Calculated properties

| Compound | Symmetry | System | Theory | Result |
|---|---|---|---|---|
| monoclinic HfO2 | P21/c | F on O's site next to Nb on Hf's site | r2SCAN meta-GGA | lowest energy found relative to the nearest pair (charge +2, 4.87 Å apart) -0.19 eV; lowest energy found relative to the nearest pair (charge +2, 4.98 Å apart) -0.18 eV |
| hexagonal gallium nitride | - | fluorine–magnesium defect pair (F_{N}–Mg_{Ga}) | r2SCAN meta-GGA | lowest energy found relative to the nearest pair (charge +1, 3.23 Å apart) 0.54 eV; lowest energy found relative to the nearest pair (charge +1, 3.73 Å apart) 0.69 eV; lowest energy found relative to the nearest pair (charge +1, 3.74 Å apart) 0.70 eV; lowest energy found relative to the nearest pair (charge +1, 4.54 Å apart) 0.74 eV |
| zinc-blende GaAs | F-43m | Cu on Ga's site next to Zn on Ga's site | r2SCAN meta-GGA | lowest energy found relative to the nearest pair (charge -3, 5.67 Å apart) -0.18 eV |